1. AgZn2InTe4 (space group I-42m): r2SCAN+rVV10 calculated band-gap energy 1.1 eV
2. ordered AgIn0.5Ga0.5Se2 (space group #82): a fit to the RPA's screening (on r2SCAN's bands) screening parameter μ 1.19 Å⁻¹
3. La3B2N4 (space group #71), (001) slab, slab: large: RPBE RPBE ΔE_ads(*O) -1.376 eV
4. Ce2GdSi2 (space group #127): r²SCAN ρ 6.35 g cm⁻³, formation energy with respect to competing phases 18 meV/atom, cohesive energy Ec 4.95 eV/atom, electronic density of states at the Fermi level N(EF) 1.10 per eV per atom
5. brownmillerite dicalcium aluminate: HSE06 with spin-orbit coupling where it matters, at 300 K electron density-of-states effective mass (HSE06) 0.48 m0
6. NiPd3Si4 (space group #11): r²SCAN ρ 7.22 g cm⁻³, formation energy with respect to competing phases 36 meV/atom, cohesive energy Ec 4.93 eV/atom, electronic density of states at the Fermi level N(EF) 0.27 per eV per atom
7. NbRe (space group Cmmm), dilute Cr solute: r²SCAN Cr solution energy E_sol 0.60 eV, heat of solution of chromium at its solubility limit 0.60 eV, volume change per Cr solute atom -2.6 Å3
8. Ba5La3Te8 (space group #166): r²SCAN bulk modulus B 40 GPa